Within PBEsol, orthorhombic AsCdEu2Sb (Cmc2_1, no. 36) (remark: doubtful) is found to have a D(E) averaged from about 0.2 eV below to about 0.2 eV above E_F of 1.553 states/eV per atom.
Within optB88-vdW, tetragonal Fe2MnNb3 (P4/mmm, no. 123) (remark: doubtful) is found to have a D(E) averaged from about 0.2 eV below to about 0.2 eV above E_F of 0.735 states/eV per atom and a maximum local spin moment of 1.168 μ_B.
tetragonal HfMo8 (I4/mmm, no. 139) was studied in r²SCAN, where its D(E) averaged from about 0.2 eV below to about 0.2 eV above E_F equals 0.478 states/eV per atom, its G_VRH equals 114.3 GPa, its VRH Young's modulus equals 296.8 GPa, its elastic stiffness c11 equals 433.3 GPa, its elastic stiffness c12 equals 152.6 GPa and its elastic stiffness c13 equals 144.1 GPa.
Within revTPSS, trigonal Bi2Lu3P (P-3m1, no. 164) (-2.25% biaxial strain in (0001), no Poisson relaxation) is found to have a D(E) averaged from about 0.2 eV below to about 0.2 eV above E_F of 0.241 states/eV per atom.
Within PBEsol, CdI2-type zirconium(IV) telluride (under uniaxial strain of +2% in the [11-20] direction, other dimensions fixed) is found to have a D(E) averaged from about 0.2 eV below to about 0.2 eV above E_F of 0.314 states/eV per atom and an avg. Fermi velocity v_F of 4.121 10⁵ m/s.
Within r²SCAN, rhombohedral CoGePdSi3 (R3m, no. 160) is found to have a D(E) averaged from about 0.2 eV below to about 0.2 eV above E_F of 0.213 states/eV per atom, a G_VRH of 36.65 GPa, a VRH Young's modulus of 101.5 GPa, an elastic stiffness c11 of 218.1 GPa, an elastic stiffness c12 of 99.46 GPa and an elastic stiffness c13 of 137.4 GPa.
Within PBEsol, monoclinic Ni3Te4 (C2/m, no. 12) (at the lattice parameters of Sn3Te4) is found to have a D(E) averaged from about 0.2 eV below to about 0.2 eV above E_F of 0.751 states/eV per atom.
monoclinic NaO3Ru (P2_1/m, no. 11) was studied in AM05, where its D(E) averaged from about 0.2 eV below to about 0.2 eV above E_F equals 0.562 states/eV per atom, its spin polarisation near the Fermi level equals 56.14 % and its maximum local spin moment equals 0.585 μ_B.
W2Co3PtNi2 (Pmm2) (+1.5% uniaxial strain along [001]) was studied in N12, where its D(E) averaged from about 0.2 eV below to about 0.2 eV above E_F equals 0.797 states/eV per atom, its ΔE vs. the undeformed cell equals 1.650 meV atom⁻¹ and its uniaxial tensile stress (negative in compression) equals 3.091 GPa.
PtGe3Ni2Si3 (Amm2) (at 12 GPa) was studied in BLYP (remark: doubtful), where its D(E) averaged from about 0.2 eV below to about 0.2 eV above E_F equals 0.360 states/eV per atom.
monoclinic B4Ti3V (Cm, no. 8) ([100] axis strained uniaxially by -0.75%) was studied in LAK, where its D(E) averaged from about 0.2 eV below to about 0.2 eV above E_F equals 0.436 states/eV per atom.
Within PBEsol, RuCo2NiAl2 (P3m1) (at 5 GPa) is found to have a D(E) averaged from about 0.2 eV below to about 0.2 eV above E_F of 0.834 states/eV per atom, a spin polarisation near the Fermi level of 9.92 % and a maximum local spin moment of 0.669 μ_B.
monoclinic LiNaRu2Se6 (C2, no. 5) was studied in revTPSS, where its D(E) averaged from about 0.2 eV below to about 0.2 eV above E_F equals 0.253 states/eV per atom.
monoclinic AgAu6In2 (C2/m, no. 12) was studied in SG4, where its D(E) averaged from about 0.2 eV below to about 0.2 eV above E_F equals 0.247 states/eV per atom.
tetragonal Al5Cu2 (I4/mmm, no. 139) (-2.25% biaxial strain in (100), no Poisson relaxation) was studied in WC, where its D(E) averaged from about 0.2 eV below to about 0.2 eV above E_F equals 0.352 states/eV per atom.
FeCo3Al4 (P4/mmm) was studied in PBEsol, where its D(E) averaged from about 0.2 eV below to about 0.2 eV above E_F equals 0.522 states/eV per atom, its spin polarisation near the Fermi level equals -33.03 % and its maximum local spin moment equals 0.339 μ_B.
Within MS-PBEl, tetragonal ordered Nb0.75Ta0.25Ti (P4/mmm, no. 123) (at the lattice parameters of Nb3TaMo4) is found to have a D(E) averaged from about 0.2 eV below to about 0.2 eV above E_F of 1.848 states/eV per atom.
Within BEEF-vdW, A15 AuNb3 (-3.6% biaxial strain in (001), no Poisson relaxation) is found to have a D(E) averaged from about 0.2 eV below to about 0.2 eV above E_F of 1.367 states/eV per atom, a ΔE vs. the undeformed cell of 71.99 meV atom⁻¹ and an avg. in-plane stress (+ = tension) of -19.03 GPa.
Within v2-sregTM, Co3Al2 (R-3m) is found to have a D(E) averaged from about 0.2 eV below to about 0.2 eV above E_F of 0.798 states/eV per atom, a spin polarisation near the Fermi level of -54.43 % and a maximum local spin moment of 1.071 μ_B.
rhombohedral HfN4Ti2V (R3m, no. 160) was studied in v2-sregTM, where its D(E) averaged from about 0.2 eV below to about 0.2 eV above E_F equals 0.477 states/eV per atom.
Within vdW-DF-C09, Pt8Al (I4/mmm) (-3% uniaxial strain along [001], other dimensions held) is found to have a D(E) averaged from about 0.2 eV below to about 0.2 eV above E_F of 0.877 states/eV per atom, a ΔE vs. the undeformed cell of 14.78 meV atom⁻¹ and a uniaxial tensile stress (negative in compression) of -11.03 GPa.
Within r²SCAN, hexagonal MnSn2Zr6 (P-62m, no. 189) is found to have a D(E) averaged from about 0.2 eV below to about 0.2 eV above E_F of 1.038 states/eV per atom.
Within r²SCAN+SOC, tetragonal Al3La2Pd4Si (P-4m2, no. 115) (+2.4% biaxial strain in (100), no Poisson relaxation) (remark: doubtful) is found to have a D(E) averaged from about 0.2 eV below to about 0.2 eV above E_F of 0.583 states/eV per atom.
monoclinic C3Cr2Ta2Ti2 (C2/m, no. 12) (at the lattice parameters of Ti2Ta2Nb2C3) was studied in r²SCAN-L, where its D(E) averaged from about 0.2 eV below to about 0.2 eV above E_F equals 0.544 states/eV per atom.